Calculated properties

We ran DFT-PBEsol on ordered Cd0.8Zn0.2S (I-4m2) (-2.4% (001) biaxial strain) and found that its onset of strong absorption (10 per μm) is 2.758 eV, its reflectance at 589 nm is 21.55 %, its refractive index at 589 nm is 2.702, its refractive index at 193 nm is 2.139 and its extinction coefficient at 193 nm is 1.846.
When Ti2SiGeO8 (I-4m2) is calculated with SCAN+rVV10, the onset of strong absorption (10 per μm) is 3.555 eV, the reflectance at 589 nm is 17.70 %, the refractive index at 589 nm is 2.453, the extinction coefficient at 589 nm is 0.000, the refractive index at 193 nm is 1.888 and the extinction coefficient at 193 nm is 1.451.
When IrAsS (Pmn2_1) is calculated with OFR2, the onset of strong absorption (10 per μm) is 1.970 eV, the reflectance at 589 nm is 44.76 %, the refractive index at 589 nm is 4.925, the extinction coefficient at 589 nm is 0.747, the refractive index at 193 nm is 1.768 and the extinction coefficient at 193 nm is 2.184.
When MgCd2HgS4 (I-42m) (+1.6% [100] uniaxial strain, lateral dimensions fixed) is calculated with revTPSS, the onset of strong absorption (10 per μm) is 2.708 eV, the reflectance at 589 nm is 21.03 %, the refractive index at 589 nm is 2.664, the extinction coefficient at 589 nm is 0.264, the refractive index at 193 nm is 2.116 and the extinction coefficient at 193 nm is 1.579.
When InWN3 (Pmc2_1) is calculated with DFT-HSE06, the onset of strong absorption (10 per μm) is 2.538 eV, the reflectance at 589 nm is 34.81 %, the refractive index at 589 nm is 3.872, the extinction coefficient at 589 nm is 0.151, the refractive index at 193 nm is 2.215 and the extinction coefficient at 193 nm is 1.701.
When 2H-WTe2 (external pressure of 2 GPa) is calculated with TM, the onset of strong absorption (10 per μm) is 1.406 eV, the reflectance at 589 nm is 45.58 %, the refractive index at 589 nm is 4.732, the extinction coefficient at 589 nm is 1.388, the refractive index at 193 nm is 1.625 and the extinction coefficient at 193 nm is 2.033.
We ran DD-PBE0 on KBi2NbO6 (R3) and found that its onset of strong absorption (10 per μm) is 4.481 eV, its reflectance at 589 nm is 15.25 %, its refractive index at 589 nm is 2.281, its extinction coefficient at 589 nm is 0.000, its refractive index at 193 nm is 2.501 and its extinction coefficient at 193 nm is 1.455.
When Bi2TeO6 (Cmce) is calculated with DFT-HSE06, the onset of strong absorption (10 per μm) is 4.067 eV, the reflectance at 589 nm is 15.48 %, the refractive index at 589 nm is 2.297, the extinction coefficient at 589 nm is 0.000, the refractive index at 193 nm is 2.684 and the extinction coefficient at 193 nm is 1.240.